{"compound": "cubic CoNi3Si8", "space_group": "Pm-3m", "method": "PBEsol", "DOS near E_F (about ±0.4 eV) [states/eV per atom]": 0.209}
{"compound": "orthorhombic Co3Ir", "space_group": "Pmm2", "method": "RPBE", "DOS near E_F (about ±0.4 eV) [states/eV per atom]": 1.136, "spin polarization near E_F [%]": -20.11, "largest local magnetic moment (spin contribution) [μB]": 1.833}
{"compound": "CuZr2", "space_group": "I4/mmm", "method": "LDA", "DOS near E_F (about ±0.4 eV) [states/eV per atom]": 0.708}
{"compound": "trigonal YSc5N6", "space_group": "P-3m1", "system": "neutral missing nitrogen atom (site 3 of 3), 36-atom simulation cell", "method": "r2SCAN", "DOS near E_F (about ±0.4 eV) [states/eV per atom]": 0.098}
{"compound": "trigonal PtSSe", "space_group": "P-3m1", "method": "r2SCAN+rVV10", "DOS near E_F (about ±0.4 eV) [states/eV per atom]": 0.158}
{"compound": "Hf2CSn MAX phase", "system": "nitrogen substitutional on carbon, sublattice concentration 1/8", "method": "PBE", "remark": "doubtful", "DOS near E_F (about ±0.4 eV) [states/eV per atom]": 0.320}
{"compound": "tetragonal LaIrSi3", "space_group": "I4mm", "system": "neutral missing silicon atom (4-fold site), 25-atom simulation cell", "method": "PBEsol", "DOS near E_F (about ±0.4 eV) [states/eV per atom]": 0.360}
{"compound": "triclinic Sn6Ge3Si5", "space_group": "P1", "system": "neutral missing tin atom (site 6 of 6), 28-atom simulation cell", "method": "LDA", "DOS near E_F (about ±0.4 eV) [states/eV per atom]": 0.259}
{"compound": "SnGeCSi9", "space_group": "Cm", "system": "Co substituting for Si (site 6 of 9), 11.1% Co", "method": "PBEsol", "DOS near E_F (about ±0.4 eV) [states/eV per atom]": 0.333}
{"compound": "monoclinic ZrSnS2Se2", "space_group": "Pm", "system": "neutral sulfur on the selenium site (next to 2 Sn and 1 Zr), 24-atom simulation cell", "method": "r2SCAN+rVV10", "remark": "doubtful", "DOS near E_F (about ±0.4 eV) [states/eV per atom]": 0.116}
{"compound": "A15 Nb3Ga", "system": "tin substitutional on gallium, sublattice concentration 1/8", "method": "PBE", "DOS near E_F (about ±0.4 eV) [states/eV per atom]": 1.260}
{"compound": "cubic V", "space_group": "Im-3m", "system": "neutral vacancy, 32-atom simulation cell", "method": "PBE", "DOS near E_F (about ±0.4 eV) [states/eV per atom]": 1.474}
{"compound": "trigonal TaWMo2Se8", "space_group": "P3m1", "system": "antimony substitutional on selenium (site 5 of 8), sublattice concentration 1/24", "method": "GFN1-xTB (tight binding)", "DOS near E_F (about ±0.4 eV) [states/eV per atom]": 0.287}
{"compound": "Ti2SiGe", "space_group": "C2/m", "system": "As substituting for Si, 25% As", "method": "PBEsol", "DOS near E_F (about ±0.4 eV) [states/eV per atom]": 0.611}
{"compound": "hexagonal TaNb5N6", "space_group": "P-6m2", "system": "titanium substitutional on niobium (site 2 of 3), x_Ti = 20%", "method": "PBEsol", "DOS near E_F (about ±0.4 eV) [states/eV per atom]": 0.307}
{"compound": "monoclinic AlB3P4", "space_group": "C2/m", "method": "optB88-vdW", "DOS near E_F (about ±0.4 eV) [states/eV per atom]": 0.079}